r2SCAN+rVV10 predicts that a surface Co atom (bonded to 9 Co, and to B of the adsorbate; level with the adsorbate-free surface's top heavy atom; one of 3 alike) beside reacted BCl3 (split into BCl (on Co) and 2 × Cl (on Co)) on clean (0001) surface of cobalt (adsorption density 1.19 nm⁻²) (remark: other products may be lower) has a min. Co-Co bond distance of 2.41 Å, a longest Co-Co bond distance of 2.48 Å and a Co–B bond length to the adsorbate of 2.02 Å.